CaAgRhH6 (space group F-43m); evGW0@r2SCAN; theoretical widest gap near the Fermi level 3.976 eV; theoretical gap between filled and empty levels 3.976 eV
CaPd2Sb (space group Pnma), (110) surface, 7.8 Å film; HSE06 (remark: doubtful: it includes the strain energy of another functional's geometry); surface energy 1.0 J/m2
Sr3In2As4 (space group C2/m); PET-OMat-S (machine-learned potential); volume 31 Å³/atom
LiAuH2 (space group R-3m), (10-10) slab, 9.1 Å thick film; sX-LDA; theoretical band gap 1.0 eV